## BaO6Sr2Zn3 [C2]
HISS results
bulk modulus: 103 GPa

## Br4Cu2Zn [I-42m]
PBEsol results
bulk modulus: 24 GPa